Formula  Symmetry  Case  Theory  (PF/τ)_max (300 K) [×10¹⁰ W/(m K² s)]  (PF/τ)_max (600 K) [×10¹⁰ W/(m K² s)]  (PF/τ)_max (900 K) [×10¹⁰ W/(m K² s)]
Sr2ZnAsP  Cmc21, orthorhombic  negative charge carriers (e⁻)  HSE06 + SOC  6.4  18  31